We ran HSE06-D3(BJ)//r²SCAN+rVV10 on the reaction O-H* + SiH(NMe2)3 → O-Si(NMe2)3* + H2 (first ligand exchange) on amorphous SiO2 with 4.1 OH per nm² (1.45 nm² cell) (remark: one patch of a glass that a learned potential made) and found that its slab LUMO energy relative to vacuum after the reaction step (any gaseous product removed) is -1.16 eV.